DFT results

Within DFT-r2SCAN, a (110)-oriented CuY3O6 surface (P-1, No. 2) (O termination above O and Y) is found to have a surface energy of 1.21 J m⁻².

Within r2SCAN+rVV10, the (121) face of botallackite (dicopper chloride trihydroxide) (3 O termination above H3Cl) is found to have a surface energy of 0.52 J m⁻².

The (011) face of sodium iron trifluoride (NaFeF3) (Cmcm, No. 63) (F termination above F and F) was studied in r2SCAN+U, where its surface energy equals 0.59 J m⁻².

Within DFT-r2SCAN, the (10-1) surface of LaAsO3 (P21/m) (ending in As over 2 O) is found to have a surface energy of 0.56 J m⁻².

The (111) surface of antiperovskite Mn3SnN (Pm-3m) (ending in half a plane of N over Mn3Sn) was studied in DFT-r2SCAN, where its surface energy equals 1.13 J m⁻².

a (101)-oriented MnMoNb6 surface (I4/mmm, No. 139) (half a layer of Mn termination above Nb) was studied in DFT-r2SCAN, where its surface energy equals 2.48 J m⁻².

Within DFT-r2SCAN, a (110)-oriented IrNdSi surface (P213, No. 198) (half a layer of Nd termination above IrNdSi) is found to have a surface energy of 1.52 J m⁻².

Within DFT-r2SCAN, the (001) surface of Sr2VN3 (C2/c) (ending in N over Sr) is found to have a surface energy of 1.05 J m⁻².

Within DFT-r2SCAN, a (21-34)-oriented VIn3O6 surface (R-3, No. 148) (InO termination above InO and O) is found to have a surface energy of 1.15 J m⁻².

The (10-10) surface of BaMgNiF6 (P-31c) (ending in Ni (out of MgNi) over half a plane of F, half a plane of F, Mg (out of MgNi) and Ba2F4) was studied in r2SCAN+U, where its surface energy equals 0.73 J m⁻².

The (001) surface of YRu4B4 (I41/acd) (ending in 2 B over 2 Ru) was studied in DFT-r2SCAN, where its surface energy equals 2.30 J m⁻².

a (110)-oriented Pd7Fe surface (Fm-3m, No. 225) (half a layer of Pd termination above FePd3) was studied in DFT-r2SCAN, where its surface energy equals 1.79 J m⁻².

a (100)-oriented Zr3Ca2O8 surface (C2/m, No. 12) (Ca termination above 2 O) was studied in DFT-r2SCAN, where its surface energy equals 0.80 J m⁻².

Within r2SCAN+U, the (111) surface of double perovskite Ba2NiMoO6 (Fm-3m) (ending in half a plane of Ni over BaO3) is found to have a surface energy of 1.05 J m⁻².

Within DFT-r2SCAN, a (10-11)-oriented CuNiSb2 surface (P-3m1, No. 164) (half a layer of Ni termination above Sb) is found to have a surface energy of 0.89 J m⁻².

a (0001)-oriented PtTe surface (R-3m, No. 166) (Te termination above Pt) was studied in r2SCAN+rVV10, where its surface energy equals 0.32 J m⁻².

Within DFT-r2SCAN, a (010)-oriented Zn2Au3Ag surface (Cmmm, No. 65) (Au termination above Zn) is found to have a surface energy of 0.96 J m⁻².

a (10-12)-oriented Ba3OS2 surface (P-3m1, No. 164) (Ba termination above S) was studied in r2SCAN+rVV10, where its surface energy equals 0.44 J m⁻².

Within DFT-r2SCAN, a (100)-oriented Ta2MgN4 surface (Cmcm, No. 63) (0.5 N (out of Ta2MgN4) termination above MgTa2N3.5 (out of Ta2MgN4) and Ta2MgN4) is found to have a surface energy of 2.16 J m⁻².

Within r2SCAN+rVV10, a (001)-oriented AgP15 surface (P-1, No. 2) (P termination above 2 P, 2 P, P and P) is found to have a surface energy of 0.21 J m⁻².

a (10-10)-oriented NbCrBa2O6 surface (P63/mmc, No. 194) (half a layer of O termination above Ba3Nb2O2) was studied in r2SCAN+U, where its surface energy equals 1.39 J m⁻².

a (100)-oriented AgPSe surface (Pnma, No. 62) (Se termination above Ag) was studied in DFT-r2SCAN, where its surface energy equals 0.22 J m⁻².

a (100)-oriented IrSmSb surface (Pnma, No. 62) (Sm termination above Sb) was studied in DFT-r2SCAN, where its surface energy equals 1.16 J m⁻².

Within DFT-r2SCAN, a (100)-oriented ReGdB4 surface (Pbam, No. 55) (B (out of GdReB2) termination above B, GdReB (out of GdReB2) and B) is found to have a surface energy of 2.67 J m⁻².

Within DFT-r2SCAN, the (011) surface of Ba2TaO3N (Cmcm) (ending in Ba2TaO3N over Ba2TaO3N) is found to have a surface energy of 1.08 J m⁻².

a (101)-oriented LaAsS surface (Pnma, No. 62) (S (out of LaS) termination above La (out of LaS) and 2 As) was studied in DFT-r2SCAN, where its surface energy equals 0.88 J m⁻².

a (10-10)-oriented GaCaGe surface (P63/mmc, No. 194) (0.5 Ca (out of 2 Ca) termination above Ga (out of GaGe), Ge (out of GaGe), 1.5 Ca (out of 2 Ca) and GaGe) was studied in DFT-r2SCAN, where its surface energy equals 1.02 J m⁻².

a (100)-oriented Bi3Rh surface (Pnma, No. 62) (Bi termination above RhBi) was studied in r2SCAN+rVV10, where its surface energy equals 0.55 J m⁻².

Within r2SCAN+U, a (101)-oriented NiMg4O5 surface (C2/m, No. 12) (NiMg4O5 termination above NiMg4O5) is found to have a surface energy of 1.11 J m⁻².

a (110)-oriented MoScF6 surface (Fm-3m, No. 225) (half a layer of F termination above ScMoF2) was studied in r2SCAN+U, where its surface energy equals 0.92 J m⁻².

a (001)-oriented C5H10ErNO8 surface (P21, No. 4) (HO (out of CHO) termination above H, C (out of CHO) and H) was studied in r2SCAN+rVV10, where its surface energy equals 0.27 J m⁻².

Within DFT-r2SCAN, the (001) surface of Ba2CuO3 (Immm) (ending in BaO over CuO) is found to have a surface energy of 0.46 J m⁻².